Computed values

| crystal | symmetry | case | method | mean nearest neighbour distances (Ni–O) [Å] | mean nearest neighbour distances (Zn–O) [Å] |
|---|---|---|---|---|---|
| NixZn1−xTiO3 (x = 0.625) | R-3 | disordered solid solution | r2SCAN+U | 2.08 | 2.12 |